DFT results

[r²SCAN molecular dynamics] (100)-oriented silicon with 10.2 × 10¹⁴ chlorine atoms/cm² added to its bare p(2×2) asymmetric-dimer surface, one impact of a neutral 15 eV Ar atom, perpendicular incidence, impact site 0.1 Å from the centre of the largest hollow among the top atoms, path missing Cl (1.1 Å below the top) by 0.29 Å and Si (3.0 Å below the top) by 0.60 Å, slab temperature 0 K, depth origin at the host's highest atom, increasing downward (remark: one trajectory, not a mean): Ek(slab) after 89.6 fs = 5.73 eV, Ek(slab) after 128.6 fs = 4.27 eV, Ek(slab) after 206.6 fs = 5.41 eV, Ek(slab) after 284.6 fs = 4.73 eV, Ek(slab) after 323.6 fs = 4.51 eV, Ek(slab) after 407.6 fs = 4.64 eV
[optB88-vdW on rev-vdW-DF2 geometries] theta-TaN(0001) terminated by Ta, ordered monolayer of the thiol C6H6S (R-SH → RS* + ½ H2, R = phenyl) (remark: this kind of calculation missed its lab check; at one density or more, a ring has leant over, and binds through its carbons): optimal packing density among 3.36, 3.84 and 4.48 (lowest energy per molecule) = 3.36 molecules/nm²
[harmonic transition-state theory on RPBE//rev-vdW-DF2] surface reaction CH3OH(ads) → CH3O(ads) + H(ads) on Rh(111) precovered with 1.9 ethylcyclopentadienyl groups per nm², cell cross-section 1.57 nm^2 (remark: any barrier to entering the layer is left out): log10 of the reactive sticking probability at 300 °C, assuming no blocking by the layer = -12.2
[DFT (PBEsol)] vacancy-compensated Y-doped Pca2₁ HfO2, Y on 12.5% of cation sites and vacancies on 3.12% of O sites, Hf28Y4O62 SQS supercell, one configuration, matched to the polar phase's (111) plane at 0% biaxial strain, own lowest-energy orientation (remark: not checked against measurements): energy difference from the polar Pca2_1 film, E − E_film(Pca2_1) = 0.0 meV per formula unit
[r²SCAN+rVV10] Ta(NtBu)(NEt2)3 adsorbed on bare In0.5Ga0.5As(110), coverage 0.51 × 10¹⁴ cm⁻², molecular state (remark: the alloy is an ordered stand-in): deformation energy of the surface = 0.54 eV, E(adsorbate in adsorbed geometry) − E(relaxed free adsorbate) = 0.98 eV, interaction energy between the deformed adsorbate and the deformed surface = -3.04 eV, E_ads,nl (nonlocal dispersion part of the adsorption energy) = -1.05 eV
[HSE06 hybrid DFT] GaN, defect pair of a Mn-for-Ga substitution and a Sc-for-Ga substitution, charge -1, spin 5/2, about Cs symmetry, nucleus: Ga with 4 N at 1.90 to 1.96 Å, 3.19 Å from the atom with the most spin, mean of 2 alike (remark: the isotropic part lacks core polarization): gallium-69 contact hyperfine constant = 8.83 MHz, Ga-69 dipolar hyperfine constant A_dip (A∥ = A_iso + 2A_dip) = 0.57 MHz
[r2SCAN meta-GGA] Ni2Si (Pnma), interstitial B, most stable site, B next to 5 Ni and 3 Si: Bader charge on B = -0.61 e, B Bader volume = 7.4 Å3
[optB88-vdW//rev-vdW-DF2] CH2CCH2* on NiSi2(111) (Si-terminated) with 15.6 Ni per nm² pre-adsorbed, cell cross-section 1.15 nm^2 (remark: the same calculation in rev-vdW-DF2 missed its lab check on clean surfaces): binding energy to the surface (negative if bound) = -1.39 eV, adsorption energy difference from the bare surface (positive if weaker) = 0.60 eV